| formula | symmetry | functional | atomic volume [A^3/atom] |
|---|---|---|---|
| ordered In0.5Al0.5P | P-4m2 | GGA-PBE | 23 |